First-principles data

cubic TaAu3Te4 (space group P-43m); r²SCAN+rVV10; bulk modulus B0 32 GPa
monoclinic Lu6BaGe7O24 (space group P21/m); r²SCAN; electron band mass 0.44 m_0
monoclinic K3SiTe3 (space group C2/m); r²SCAN+rVV10; mean energy of the filled tellurium 5p states measured from the valence band edge -1.36 eV
tetragonal Sn2AlHf5 (space group I4/mcm); r²SCAN; E_form -0.45 eV/atom
tetragonal Cu4Pd5Fe (space group P4/mmm); r²SCAN; bare plasma frequency ωpl 4.89 eV; r.m.s. Fermi speed 5.93 ×10⁵ m/s; bulk resistivity × electron mean free path 14.4 ×10⁻¹⁶ Ω m²; lowest Drude plasma frequency 4.79 eV; highest plasma frequency ωp in any direction 4.94 eV; figure of merit ρλ along the optimal transport axis 13.7 ×10⁻¹⁶ Ω m²
SrAg3In9 (space group C2/m); r²SCAN; 4d-projected electron count per Ag site in the occupied bands 9.8; band center ε_4d − EF of occupied Ag states -5.35 eV; 5s-projected electron count per In site in the occupied bands 1.3; band center ε_5s − EF of occupied In states -5.17 eV; 5p-projected electron count per In site in the occupied bands 2.1; band center ε_5p − EF of occupied In states -3.46 eV
rhombohedral SnRh3B (space group R-3m); r²SCAN; bare plasma frequency ωpl 2.89 eV; r.m.s. Fermi speed 2.71 ×10⁵ m/s; bulk resistivity × electron mean free path 17.8 ×10⁻¹⁶ Ω m²; lowest Drude plasma frequency 2.63 eV; highest plasma frequency ωp in any direction 3.35 eV; figure of merit ρλ along the optimal transport axis 14.4 ×10⁻¹⁶ Ω m²
monoclinic PdRhBa4 (space group P21/c); r²SCAN; Rh-site Vzz -1.75 ×10²¹ V/m²; quadrupole asymmetry parameter for rhodium 0.93; Pd-site Vzz -3.62 ×10²¹ V/m²; quadrupole asymmetry parameter for palladium 0.66; Pd quadrupolar coupling magnitude 57.8 MHz; highest pure quadrupole resonance frequency of palladium 16.2 MHz
triclinic C17H11N3 (space group P-1); r²SCAN+rVV10; energy separation between the two highest valence bands 0.01 eV
RbSrUBr6 (space group P-31c); r²SCAN+U; dNN(U–Br) 2.93 Å; dNN(Sr–Br) 3.05 Å; dNN(Rb–Br) 3.47 Å
VRu6Ga5 (space group Immm); r²SCAN; reflectance dip wavelength 720 nm; minimum reflectance of the dip 50 %
tetragonal SnBaAs2 (space group I4/mcm); r²SCAN+rVV10; Fermi-level DOS projected onto Ba 5d orbitals (per eV per Ba atom) 0.004; Fermi-level DOS projected onto Sn 5s orbitals (per eV per Sn atom) 0.003; Fermi-level DOS projected onto Sn 5p orbitals (per eV per Sn atom) 0.002; Fermi-level DOS projected onto As 4s orbitals (per eV per As atom) 0.001; Fermi-level DOS projected onto As 4p orbitals (per eV per As atom) 0.038
orthorhombic ZnGdKTe3 (space group Cmcm); r²SCAN+rVV10 shifted to the HSE06 gap; computed energy difference ΔE (absorption onset minus band gap) 0.23 eV; direct absorption edge (α = 10 μm⁻¹) 2.71 eV; α_dir(589 nm) 0.00 per μm; photovoltaic efficiency limit of a 0.5 μm film from direct optical transitions 14.6 %
orthorhombic GaTi2Si3 (space group Amm2); r²SCAN; E_form -0.53 eV/atom
triclinic BaRhS2O8 (space group P-1); r²SCAN; Weiss temperature -0.47 K
orthorhombic Au10Pd2Ba (space group Fmmm); r²SCAN; DOS at EF with SOC 0.29 per eV per atom